Calculated properties

Formula  expt.  Functional  Remark  Valence offset (film less substrate) [eV]  Conduction offset (film less substrate) [eV]
tetragonal SnO2(100)/rhombohedral Al2O3(01-12) heterointerface, coincidence cell 2  -  r²SCAN+rVV10 with HSE06 band edges  -  0.765  -4.58
trigonal MgBr2(0001)/rhombohedral LaCuO2(01-12) heterointerface  -  r²SCAN+rVV10 with HSE06 band edges  -  -2.67  -1.03
cubic Li2Se(111)/hexagonal CdSe(10-10) heterointerface  -  r²SCAN+rVV10 with HSE06 band edges  -  -0.333  1.89
cubic RbCl(110)/cubic PbTe(110) heterointerface, coincidence cell 3  -  r²SCAN+rVV10 with HSE06 band edges  -  -3.32  2.58
cubic KMgF3(100)/rhombohedral YOF(01-12) heterointerface, coincidence cell 2  -  r²SCAN+rVV10 with HSE06 band edges  -  -1.95  1.19
monoclinic MgWO4(010)/cubic Li2S(111) heterointerface  -  r²SCAN+rVV10 with HSE06 band edges  -  -2.93  -2.44
cubic LiF(100)/cubic ErNiSb(100) heterointerface  -  r²SCAN+rVV10 with HSE06 band edges  4f levels left out  -6.79  4.66
Fm-3m NaCl(100) on Fm-3m LiI(100)  -  r²SCAN+rVV10 with HSE06 band edges  -  -1.76  -0.0382
SiO2(001) (P4_12_12)/monoclinic GdTaO4(11-1) heterointerface  -  r²SCAN+rVV10 with HSE06 band edges  4f levels left out  -0.385  1.57
tetragonal AgAlSe2(101)/hexagonal MoTe2(0001) heterointerface  -  r²SCAN+rVV10 with HSE06 band edges  -  -0.782  0.322
cubic Na2O(110)/cubic CsBr(110) heterointerface, coincidence cell 2  -  r²SCAN+rVV10 with HSE06 band edges  -  1.62  -0.353
orthorhombic LaInO3(110)/hexagonal GaN(11-20) heterointerface  -  r²SCAN+rVV10 with HSE06 band edges  -  -1.47  -0.318
cubic SrCl2(111)/tetragonal KInTe2(100) heterointerface  -  r²SCAN+rVV10 with HSE06 band edges  -  -2.50  2.54
cubic CaF2(111)/tetragonal BaHBr(001) heterointerface  -  r²SCAN+rVV10 with HSE06 band edges  -  -4.04  1.37
cubic BaSnO3(100)/orthorhombic KNbO3(100) heterointerface  -  r²SCAN+rVV10 with HSE06 band edges  -  0.929  0.223
cubic KMgF3(110)/cubic CsF(100) heterointerface, coincidence cell 2  -  r²SCAN+rVV10 with HSE06 band edges  -  -2.28  0.174
F-43m BeS(110) on Pmc21 AlInN2(100) [wurtzite (11-20)]  -  r²SCAN+rVV10 with HSE06 band edges  -  0.0553  1.62
cubic SrTe(100)/cubic CdTe(100) heterointerface  -  r²SCAN+rVV10 with HSE06 band edges  -  -0.420  0.486
6H SiC(0001)B/cubic ZrO2(111) heterointerface  -  r²SCAN+rVV10 with HSE06 band edges  -  2.11  0.0291
cubic CaS(100)/trigonal Sm2O2S(0001) heterointerface  -  r²SCAN+rVV10 with HSE06 band edges  4f levels left out  0.531  -0.00617
cubic SrF2(111)/cubic K2PdCl6(111) heterointerface  -  r²SCAN+rVV10 with HSE06 band edges  -  -1.66  5.27
cubic CaF2(110)/tetragonal CaGeN2(110) heterointerface  -  r²SCAN+rVV10 with HSE06 band edges  -  -4.55  0.934
orthorhombic Sb2Se3(100)/cubic CdS(110) heterointerface  the interface of CdS with Sb2Se3: conduction band offset 0.01 eV (Sb2Se3's edge is the higher, film, from valence band offset and separately derived band gaps, HAXPES Kraut method)  r²SCAN+rVV10 with HSE06 band edges  -  0.595  -0.174
Fm-3m NaCl(100) on R-3m KDyS2(10-14)  -  r²SCAN+rVV10 with HSE06 band edges  4f levels left out  -2.61  0.915